Calculated properties

Q: What does DFT (PBEsol) give for a LaPd2GaGe(1 0 0) slab in #129 (4.3 Å thick layer)?
A: The density of electronic states g(E) within roughly 0.2 eV on either side of the Fermi level is 0.639 states/eV per atom.

Task: estimate the mBEEF result for a (110)-oriented film of Zr4NbPd3 (~7 Å thick, outermost Pd replaced by Pt).
Answer: density of electronic states g(E) within roughly 0.2 eV on either side of the Fermi level 1.296 states/eV per atom

Task: estimate the DFT (PBEsol) result for Co4Pt3 in #139.
Answer: density of electronic states g(E) within roughly 0.2 eV on either side of the Fermi level 0.933 states/eV per atom, near-EF spin polarization -50.91 %, isotropic shear modulus μ (Hill approximation) 118.9 GPa, Young's modulus (Voigt–Reuss–Hill average) 308.8 GPa, elastic stiffness c11 475.4 GPa and elastic stiffness c12 120.2 GPa

Task: estimate the r2SCAN+SOC result for a Ba3Sr3Mg2(1 0 0) slab in #71 (8.9 Å thick layer).
Answer: density of electronic states g(E) within roughly 0.2 eV on either side of the Fermi level 1.231 states/eV per atom

Q: What does DFT-LDA give for a PdTeI(0 0 1) slab in #131 (8.4 Å thick layer)?
A: The density of electronic states g(E) within roughly 0.2 eV on either side of the Fermi level is 0.661 states/eV per atom.

Task: estimate the HLE17 result for Hf2Sn in #140 (remark: doubtful).
Answer: density of electronic states g(E) within roughly 0.2 eV on either side of the Fermi level 0.423 states/eV per atom

Task: estimate the hybrid DFT (HSE06) result for a MnCoGe(0 1 0) slab in #62 (5.6 Å thick layer) (remark: doubtful).
Answer: density of electronic states g(E) within roughly 0.2 eV on either side of the Fermi level 0.223 states/eV per atom and near-EF spin polarization 18.01 %

Q: What does DFT (PBEsol) give for a (001)-oriented film of Ti5Ru6As (thickness: approx. 13 Å, indexing: ordered cell)?
A: The density of electronic states g(E) within roughly 0.2 eV on either side of the Fermi level is 0.652 states/eV per atom.

Q: What does DFT (PBEsol) give for a half-Heusler HfRuSb(1 1 0) slab (4.4 Å thick layer)?
A: The density of electronic states g(E) within roughly 0.2 eV on either side of the Fermi level is 1.212 states/eV per atom.

Q: What does r2SCAN+rVV10 give for a Pd6NiIn5(0 0 1) slab in #71 (6.5 Å thick layer)?
A: The density of electronic states g(E) within roughly 0.2 eV on either side of the Fermi level is 0.443 states/eV per atom.

Task: estimate the DFT (PBEsol) result for the (101) surface of Ti5Ga3 in I4/mcm (6.6 Å film).
Answer: density of electronic states g(E) within roughly 0.2 eV on either side of the Fermi level 1.118 states/eV per atom, near-EF spin polarization -6.85 % and largest local magnetic moment (spin contribution) 0.802 μ_B

Task: estimate the DFT (PBEsol) result for a CaTl3(1 1 1) slab in #221 (11.0 Å thick layer) (remark: doubtful).
Answer: density of electronic states g(E) within roughly 0.2 eV on either side of the Fermi level 0.729 states/eV per atom

Task: estimate the r2SCAN+SOC result for an In2Au2Sn(0 1 0) slab in #11 (4.7 Å thick layer).
Answer: density of electronic states g(E) within roughly 0.2 eV on either side of the Fermi level 0.658 states/eV per atom

Task: estimate the DFT (r2SCAN) result for a CoPd(10-11) slab in #166 (9.1 Å thick layer).
Answer: density of electronic states g(E) within roughly 0.2 eV on either side of the Fermi level 0.907 states/eV per atom, near-EF spin polarization -67.46 % and largest local magnetic moment (spin contribution) 2.124 μ_B

Q: What does DFT (r2SCAN) give for a ZrMoSi(1 0 0) slab in #62 (13.9 Å thick layer)?
A: The density of electronic states g(E) within roughly 0.2 eV on either side of the Fermi level is 0.550 states/eV per atom.

Task: estimate the hybrid DFT (HSE06) result for an Y2IrSi2(1 0 0) slab in #127 (9.7 Å thick layer).
Answer: density of electronic states g(E) within roughly 0.2 eV on either side of the Fermi level 0.511 states/eV per atom